formula & symmetry & theory & electron effective mass m* [mₑ] \\
\hline
Ge$_{3}$Si$_{7}$ & No. 44 & GGA-PBEsol & 0.27 \\